First-principles data

According to HSE06+D3(BJ), TaMoSe$_4$ [Pmma] (remark: doubtful: the cell's symmetry or starting geometry may have kept it from a lower structure) has a mean density of states in a window of roughly ±0.4 eV centred on E$_F$ of 0.364 states/eV per atom.
At the r2SCAN level, NbWS$_3$Se [P3m1] shows a mean density of states in a window of roughly ±0.4 eV centred on E$_F$ of 0.370 states/eV per atom.
According to MS-PBEl, Ca$_2$Sc$_2$AlZn$_7$ [Cmm2] (short dopant–dopant distance) (remark: doubtful: the average over energy may be far from the value at the Fermi level itself, and can even change the other way) has a mean density of states in a window of roughly ±0.4 eV centred on E$_F$ of 0.509 states/eV per atom.
At the HISS level, gallium substituting for zinc (Ga$_\text{Zn}$) (site 1 of 2) in Ti$_{12}$AgZn$_3$ [P4/mmm] (substitution level 1/6) shows a mean density of states in a window of roughly ±0.4 eV centred on E$_F$ of 0.810 states/eV per atom.
At the LDA level, enargite-type Cu$_3$SbS$_4$ (remark: doubtful: the average over energy may be far from the value at the Fermi level itself, and can even change the other way) shows a mean density of states in a window of roughly ±0.4 eV centred on E$_F$ of 0.275 states/eV per atom.
At the HSEsol level, a neutral vacant nitrogen site (Va$_\text{N}$) (next to 3 Ge and 1 In) in Zn$_3$In$_2$Ge$_3$N$_8$ [Cmm2] (32 atoms/cell) shows a mean density of states in a window of roughly ±0.4 eV centred on E$_F$ of 0.077 states/eV per atom.
At the WC level, tungsten substituting for scandium (W$_\text{Sc}$) (next to 7 Cu, 6 Sc and 1 Zn) in Sc$_6$Cu$_5$Zn [Cmmm] (substitution level 1/18) shows a mean density of states in a window of roughly ±0.4 eV centred on E$_F$ of 0.895 states/eV per atom.
According to HSE06, Au$_4$Ga$_3$Sn$_3$ [P3m1] (remark: doubtful) has a mean density of states in a window of roughly ±0.4 eV centred on E$_F$ of 0.305 states/eV per atom.
According to HSE06, silver substituting for zinc (Ag$_\text{Zn}$) (next to 3 Au, 4 Pt and 5 Zn) in Pt$_2$AuZn$_6$ [C2/m] (substitution level 1/24) has a mean density of states in a window of roughly ±0.4 eV centred on E$_F$ of 0.225 states/eV per atom.
According to HSE06, oxygen substituting for nitrogen (O$_\text{N}$) in SrIrBN [P4/nmm] (substitution level 1/8) has a mean density of states in a window of roughly ±0.4 eV centred on E$_F$ of 0.253 states/eV per atom.
At the PBEsol level, aluminum substituting for tin (Al$_\text{Sn}$) in Sn$_2$GeTe$_4$ [P$\bar{1}$] (substitution level 1/10) shows a mean density of states in a window of roughly ±0.4 eV centred on E$_F$ of 0.369 states/eV per atom.
At the PBEsol level, Hf4Zr11MoC8N8 [Fmm2] shows a mean density of states in a window of roughly ±0.4 eV centred on E$_F$ of 0.269 states/eV per atom.
At the PBEsol level, Pt substituting for Cr in Cr [Im-3m] (1 in 32) (remark: doubtful) shows a mean density of states in a window of roughly ±0.4 eV centred on E$_F$ of 0.747 states/eV per atom, a spin polarisation in the vicinity of the Fermi level of 6.07 %, a total spin magnetic moment of the cell of 1.605 μB and a largest atomic spin magnetic moment of 0.628 μB.
According to PBEsol, Y$_4$SnBi$_2$ [I$\bar{4}$2d] has a mean density of states in a window of roughly ±0.4 eV centred on E$_F$ of 0.857 states/eV per atom.
At the r2SCAN+SOC level, TaRhNiCu [I-4m2] shows a mean density of states in a window of roughly ±0.4 eV centred on E$_F$ of 0.429 states/eV per atom.
At the r2SCAN+rVV10 level, Hf$_8$CN$_5$ [P1] shows a mean density of states in a window of roughly ±0.4 eV centred on E$_F$ of 0.447 states/eV per atom.
At the WC level, neutral interstitial boron (B$_\text{i}$) in Co$_2$Ge [P4/nmm] (24 atoms/cell) shows a mean density of states in a window of roughly ±0.4 eV centred on E$_F$ of 1.053 states/eV per atom, a spin polarisation in the vicinity of the Fermi level of -33.73 %, a total spin magnetic moment of the cell of 10.17 μB and a largest atomic spin magnetic moment of 1.226 μB.
According to r2SCAN, Y4FeGa12 [Im-3m] (remark: doubtful) has a mean density of states in a window of roughly ±0.4 eV centred on E$_F$ of 0.297 states/eV per atom and a spin polarisation in the vicinity of the Fermi level of -28.49 %.
At the r2SCAN+SOC level, a neutral vacant gold site (Va$_\text{Au}$) (next to 3 Au and 11 Nb) in Nb$_{13}$Au$_3$ [Amm2] (32 atoms/cell) shows a mean density of states in a window of roughly ±0.4 eV centred on E$_F$ of 0.875 states/eV per atom.
According to HSE06, a neutral yttrium-on-magnesium antisite (Y$_\text{Mg}$) in Mg$_2$Y$_3$Au$_3$Zn [Cm] (27 atoms/cell) has a mean density of states in a window of roughly ±0.4 eV centred on E$_F$ of 0.587 states/eV per atom.
According to HSE06, Fe$_2$ZnAl [P4/mmm] has a mean density of states in a window of roughly ±0.4 eV centred on E$_F$ of 0.331 states/eV per atom, a spin polarisation in the vicinity of the Fermi level of -33.46 % and a largest atomic spin magnetic moment of 2.979 μB.
At the PBEsol level, Si4GeSn3 [P3m1] shows a mean density of states in a window of roughly ±0.4 eV centred on E$_F$ of 0.060 states/eV per atom.
At the PBEsol level, neutral interstitial sulfur (S$_\text{i}$) in MnSnIn$_4$S$_8$ [R3m] (28 atoms/cell) (remark: not the ground state) shows a mean density of states in a window of roughly ±0.4 eV centred on E$_F$ of 0.251 states/eV per atom, a spin polarisation in the vicinity of the Fermi level of -67.33 %, a total spin magnetic moment of the cell of 4.046 μB and a largest atomic spin magnetic moment of 2.251 μB.
According to BEEF-vdW, a neutral vacant oxygen site (Va$_\text{O}$) (site 2 of 2) in La$_2$IrRhP$_2$O$_2$ [P$\bar{4}$m2] (32 atoms/cell) has a mean density of states in a window of roughly ±0.4 eV centred on E$_F$ of 0.516 states/eV per atom.
According to r2SCAN, Cd$_3$Y$_4$Ag [P4/mmm] has a mean density of states in a window of roughly ±0.4 eV centred on E$_F$ of 0.766 states/eV per atom.
According to HSE03, indium substituting for palladium (In$_\text{Pd}$) (next to 8 Ag and 4 Pd) in Pd$_4$Ag$_5$ [C2/m] (substitution level 1/16) has a mean density of states in a window of roughly ±0.4 eV centred on E$_F$ of 0.245 states/eV per atom.
According to PBEsol, a neutral Co-on-Sn antisite (6-fold site) in CoAg2CuSn4 [P2/m] (32-atom cell) has a mean density of states in a window of roughly ±0.4 eV centred on E$_F$ of 0.582 states/eV per atom, a spin polarisation in the vicinity of the Fermi level of -12.40 %, a total spin magnetic moment of the cell of 2.539 μB and a largest atomic spin magnetic moment of 1.701 μB.
At the HSE12s level, bismuth substituting for indium (Bi$_\text{In}$) in AuIn$_2$ [Fm$\bar{3}$m] (substitution level 1/16) shows a mean density of states in a window of roughly ±0.4 eV centred on E$_F$ of 0.309 states/eV per atom.
At the HSE06 level, a neutral ruthenium-on-titanium antisite (Ru$_\text{Ti}$) in K$_2$TiRuO$_6$ [Fm$\bar{3}$m] (40 atoms/cell) shows a mean density of states in a window of roughly ±0.4 eV centred on E$_F$ of 0.291 states/eV per atom.
At the r2SCAN+SOC level, HfPt$_6$Al [P4/mmm] shows a mean density of states in a window of roughly ±0.4 eV centred on E$_F$ of 0.460 states/eV per atom.
At the LDA level, silicon substituting for indium (Si$_\text{In}$) (next to 4 Ga and 8 In) in In$_6$GaBi [P4/mmm] (substitution level 1/24) (remark: doubtful) shows a mean density of states in a window of roughly ±0.4 eV centred on E$_F$ of 0.411 states/eV per atom.
According to SG4, Ca$_2$Ag [I4/mcm] has a mean density of states in a window of roughly ±0.4 eV centred on E$_F$ of 0.778 states/eV per atom.